Computed values

* (101)-oriented tetragonal LaAgSb₂ surface (P4/nmm, tetragonal): DFT-r2SCAN γ_surf 0.82 J m⁻²